Q: What does LDA give for Cr3Si (Pm-3n)?
A: The density of electronic states g(E) within roughly 0.2 eV on either side of the Fermi level is 0.661 states/eV per atom.

Q: What does MS2 give for GeNbSi3W (P4/mmm)?
A: The density of electronic states g(E) within roughly 0.4 eV on either side of the Fermi level is 0.246 states/eV per atom.